Calculated properties

rev-vdW-DF2 gives interstitial H in the subsurface of Si-terminated PtSi(011) (axis convention b < a < c, 10.1 H atoms per nm² (8 per cell), most weakly bound atom in the most stable subsurface site at 2.37–4.73 Å, other atoms of the layer left on the surface) a vertical position of H above the clean surface's outermost atoms of -5.42 angstrom, a H–Pt nearest-neighbour distance of 1.75 angstrom, a H–Si nearest-neighbour distance of 1.96 angstrom, a distance from H to its nearest H neighbor in the adlayer of 6.85 angstrom and a Bader charge of the hydrogen atom of -0.12 e.

rev-vdW-DF2 predicts that the H_Rh defect 4.0 Å below the Rh(110) surface (H at the vacancy edge, cost of creating the vacancy included) has a vertical position of H above the clean surface's outermost atoms of -4.93 angstrom, an off-site relaxation distance of hydrogen of 1.18 angstrom, a H–Rh nearest-neighbour distance of 1.82 angstrom, a Bader charge of the hydrogen atom of -0.07 e and a largest host-lattice atomic displacement u_max of 0.09 angstrom.